baddeleyite-type HfO2, O vacancy adjacent to Sc on the Hf site, charge +2, spin 1/2, on the O site with 3 Hf at a mean 2.08 Å, about C1 symmetry, nucleus: Sc with 6 O at 2.04 to 2.17 Å, part of the defect, 2.17 Å from the atom with the most spin; HSE; Voronoi spin population of the atom: -0.009 electrons; s contribution to the site's PAW-sphere spin magnetisation: -0.001 electrons; site-projected net spin of p character (PAW sphere): -0.001 electrons; atomic d spin population ρ_d (PAW sphere): -0.009 electrons
elementary step PtO(CH2CHCH2)* + * → PtO* + CH2CHCH2* on Pt(111); RPBE//rev-vdW-DF2 (remark: this method puts whole depositions too far uphill); reaction energy with each species adsorbed separately: -0.35 eV
amorphous In-Ga-Zn oxide (In:Ga:Zn = 2:1:3), O atom (bonded to 1 In, 1 Ga and 1 Zn at 1.81 to 2.16 Å), defect-free, quenched sample 5; LAK on r²SCAN geometries (remark: such values missed their lab check; a learned potential made the glass); ¹⁷O quadrupole coupling C_Q (eQV_zz/h): 3.77 MHz
diamond(111), with one H on each top C atom, after adsorbing 4.6 H per nm², 0.88 nm² cell; r²SCAN+rVV10 (remark: a rebuilt layer, which a real surface needn't reach; this method missed its lab check on level shifts); valence band edge of the top half of the slab, referenced to the vacuum level: -3.86 eV; LUMO level of the upper half of the slab relative to vacuum: -0.85 eV
wurtzite AlN with Y on 8.33% of the cation sites, (0001) film at -3% biaxial strain, one quasi-random Al44Y4N48 cell, uniform polarization reversal through the layered hexagonal structure; r²SCAN+rVV10 (remark: the band's highest image may be no saddle); volume per cation at the transition state: 22.16 Å3; c/a ratio in the transition-state geometry: 1.766; calculated energy gap (at the transition state): 2.88 eV
amorphous In-Zn mixed oxide with a molar In-to-Zn ratio of 2:1, In atom (neighbours O at 2.06, 2.10, 2.11, 2.17 and 2.19 Å; nearest metal Zn at 3.17 Å; 2.39 Å from the defect) at an O vacancy (charge +2; the missing O was bonded to 2 In and 1 Zn; nearest metals In at 2.4 Å, Zn at 2.6 Å, In at 2.8 Å, In at 3.0 Å and In at 3.1 Å); r²SCAN (remark: such values missed their lab check, which had only other elements; a learned potential made the glass; the sign means little, as η is near 1); C_Q (e²qQ/h) of ¹¹⁵In: -247 MHz; EFG asymmetry parameter η: 0.93
amorphous Ga-Zn oxide (Ga:Zn = 5:1), 13 non-hydroxyl O atoms (those within 4 Å of the defect) at interstitial H (charge -1; as a hydroxyl; nearest metals Ga at 2.4 Å, Ga at 2.5 Å, Ga at 2.8 Å, Ga at 3.0 Å and Ga at 3.2 Å); r²SCAN (remark: not checked against measurements; a learned potential made the glass; metals trap two of the electrons; includes a lasting rearrangement of the glass; without the cell's charged background, about 0.2 eV higher per unit of positive charge); initial-state contribution to the mean oxygen 1s binding-energy shift from the same atoms in the absence of the defect: -0.14 eV
Rh(acac)3(ads) → Rh(acac)2(ads) + acac(ads) on C2H5-precovered Rh(111) (3.2 C2H5/nm²), 1.57 nm² cell, acac: acetylacetonate; rev-vdW-DF2 (remark: this method missed its lab check on clean surfaces' barriers; DFT didn't follow the whole path); energy barrier for the surface reaction from the adsorbed initial state: 1.50 eV
alpha-Al2O3 (space group R-3c, #167), O interstitial adjacent to Y on the Al site, charge +2, spin 1, about C1 symmetry, nucleus: O with 1 O at 1.38 Å, 1 Al at 1.81 Å and 1 Y at 2.37 Å, part of the defect, 3.97 Å from the atom with the most spin; HSE; site-projected net spin of p character (PAW sphere): 0.257 electrons
layered hexagonal (held flat) AlN with Be on 16.7% of the cation sites and Zr on 16.7% of the cation sites, stress-free, one quasi-random Al32Be8Zr8N48 cell; r²SCAN+rVV10; N effective coordination number: 4.0; mean bond length around N: 1.937 Å
clean InN (11-20), reaction Mg (adatom) + In (top layer) → Mg (top layer) + In (adatom) (an adatom's exchange into the top layer), 1.40 nm² cell; RPBE//r²SCAN+rVV10 (remark: not checked against measurements); reverse activation energy, taken as the largest rise from a minimum to a saddle point: 1.69 eV
a free-standing (100) film of 7 cation layers cut from rock salt (Fm-3m) MgO, 3×3 cell, bare, doped with 1 Sr for Mg per 79 Å² cell, dopants in the outermost cation layer; r²SCAN on r²SCAN+rVV10 geometries (remark: the same calculation in r2SCAN+rVV10 missed its lab check); strontium segregation energy relative to the mid-slab position, negative values favorable: -2.793 eV per Sr
H2(ads) → 2 H(ads) on Mo(321) covered with 2.7 CH2CHCH2 nm⁻², 1.11 nm² cell; optB88-vdW//rev-vdW-DF2 (remark: the same calculation in rev-vdW-DF2 missed its lab check on clean surfaces' barriers); energy barrier for the surface reaction from the adsorbed initial state: 0.08 eV; reverse activation energy relative to the separately adsorbed products: 1.19 eV; apparent activation barrier, referenced to the gas-phase reactant: -0.18 eV; change in apparent activation energy relative to the clean surface, both measured from the gas phase: 0.17 eV
W(110) with 0.9 Br/nm² on the terrace, etch step *WBr4 + *Br → WBr5(g) (the W is an adatom, and takes Br from the terrace), 1.13 nm² cell; rev-vdW-DF2//r²SCAN+rVV10 (remark: not checked against measurements; its electronic state is in doubt); reaction energy to the most stable adsorbed product state found: 1.14 eV
amorphous indium gallium zinc oxide with an atomic ratio of In:Ga:Zn = 2:1:2, Zn atom (bonded to 4 O; 2.68 Å from the defect) at an O vacancy holding one H (charge +1; as H on metal; the missing O was bonded to 1 In, 1 Ga and 1 Zn; nearest metals Ga at 1.9 Å, Zn at 2.2 Å, Zn at 2.7 Å, In at 3.0 Å and Ga at 3.7 Å); LAK on r²SCAN geometries (remark: such values missed their lab check; a learned potential made the glass); ⁶⁷Zn quadrupole coupling C_Q (eQV_zz/h): 21.2 MHz
SiGe (F-43m) with Be on 3.12% of the Si sites (7.3×10²⁰ cm⁻³), ordered alloy, periodic array of neutral dopants, at the undoped r2SCAN lattice, no spin-orbit coupling; HSE06 on r²SCAN geometries (remark: not checked against measurements); ratio of free-hole concentration to dopant concentration: 2; calculated bandgap of the undoped material: 1.091 eV
Na on Ni's site in amorphous Ni50Zr50, mean over sites; RPBE on r²SCAN geometries (remark: not checked against measurements; a learned potential made the glass; only 1 site gave a value; sites were chosen for an easy hop of the host's atom); binding energy to a neighboring Ni vacancy (positive = attractive): 0.13 eV; migration barrier into a neighboring Ni vacancy: 0.10 eV
elementary step Al(CH3)2Cl* → Al(CH3)2* + Cl* on NiAl(110) (Al/Ni termination, CH3 precoverage 7.5 nm⁻²), 0.94 nm² cell; r²SCAN+rVV10//rev-vdW-DF2 (remark: the same calculation in rev-vdW-DF2 missed its lab check on clean surfaces' barriers; the layer has a lower arrangement that the search missed; the barrier may be far too high, as the path may not begin at the reactant's lowest pose; the layer rearranges into a higher form than its reference, and a lower one may exist; it binds differently on the clean surface); change in apparent activation energy relative to the clean surface, both measured from the gas phase: 1.35 eV
bare m-ZrO2(-111) surface, surface Zr atom (bonded to 6 O, and to O of the adsorbate; 1.2 Å below the adsorbate-free surface's top heavy atom) beside reacted SiMe3(OH) (split into C3H9OSi (on Zr) and H (on O)), coverage 0.75 per nm²; PBEsol ΔSCF on r²SCAN+rVV10 geometries (remark: its lab check passed, but had no case like this; other products may be lower; less sure for a transition metal in a compound); Zr 3d5/2 CLS relative to the substrate component: -0.24 eV
ZrSiO4 with an amorphous structure, reaction Zr-O + NH3 → Zr-NH2 + H-O of one molecule with one Zr-O bond, at one 1.93 Å bond picked for a low transition state and for a low product, with the attacked Zr bonded to 7 O, and the leaving O to 2 Zr at an angle of 116° to the bond, at the transition state; r²SCAN+rVV10 (remark: a learned potential made the glass; other bonds change too; the attacked bond doesn't fully break); net atomic charge on the attacked Zr (Bader): 2.64 e; net Bader charge on the departing O: -1.24 e; Bader charge of the molecule-derived N: -1.41 e; transferred-H Bader charge: 0.58 e
homogeneous gas-phase protolytic reaction between Al(CH3)3 and HBr producing Al(CH3)2Br and CH4; ωB97X-D3(BJ); length of the newly formed Al–Br bond in the first product: 2.27 Å; MBO(Al–Br) for the new bond in the first product: 1.12; Hirshfeld atomic charge of aluminum in product 1: 0.55 e; d(H–C) of the new bond in the second product: 1.10 Å; Mayer bond order (MBO) of the newly formed H–C bond in the second product: 1.00
interstitial oxygen near the interface between Al2O3 and Si(001), 1.9 Å into the Si from interface 2, the lower (001) face of Si against Al2O3, bonded to 2 Si at charge 0, bonded to 2 Si at charge -2, Fermi level at the VBM of Si, against O2 molecules; HISS (remark: one site in one model; includes a wider rearrangement of the stack; its rebonding leaves an atom further out short of a bond; not converged with the cell's size; its depth differs with its charge; not checked against measurements); E^f (q = -2): -0.53 eV
amorphous InGaZnO4 with a low mass density of 5.24 g cm⁻³, Zn atom (neighbours O at 1.94, 1.95, 1.96 and 2.07 Å; nearest metal Ga at 2.63 Å; 4.95 Å from the defect) at an O vacancy holding one H (charge 0; as H on metal; the missing O was bonded to 2 In and 1 Ga; nearest metals Ga at 2.0 Å, In at 2.3 Å, In at 2.9 Å, Ga at 3.0 Å and In at 3.5 Å); LAK on r²SCAN geometries (remark: not checked against measurements; a learned potential made the glass; it may ionize in a larger cell; the isotropic part lacks core polarization; this form is never the stable one in HSE06); A_iso(⁶⁷Zn): 21.7 MHz; principal value of A(⁶⁷Zn) with the smallest magnitude: 18.2 MHz; intermediate-magnitude ⁶⁷Zn A-tensor principal component: 20.7 MHz; largest-magnitude ⁶⁷Zn A-tensor principal component: 26.3 MHz
IrAl (space group Pm-3m, #221), vacancy-mediated Y diffusion, on Al's site, paired with a vacancy of Al; r²SCAN (remark: not checked against measurements; the ideal crystal is unstable in this method); E_b(solute–vacancy), with E_b > 0 for attraction: 0.05 eV